Simulation summary

Task: estimate the r2SCAN+SOC result for TiOs2Sn in Fm-3m (remark: doubtful: the gap is so narrow that the bands may be crossed or inverted).
Answer: calculated lowest direct bandgap 0.764 eV

Task: estimate the r2SCAN+D3(BJ)-ATM result for NbVRh2Pt2Zn2 in C222.
Answer: net magnetic moment μ 0.12 μ_B/atom

Task: estimate the PBEsol result for HfVO4 in I4_1md.
Answer: V/N 11.0 Å³/atom

Q: What does r2SCAN give for InGaPSb in P3m1?
A: The a-axis length is 4.225 angstrom, the length of lattice vector c is 7.091 angstrom, the theoretical density is 5.110 g/cm^3, the mean nearest-neighbour (NN) spacing is 2.565 angstrom, the shortest In–neighbor distance in the first coordination shell is 2.552 angstrom and the d_max from In to its first coordination shell is 2.730 angstrom.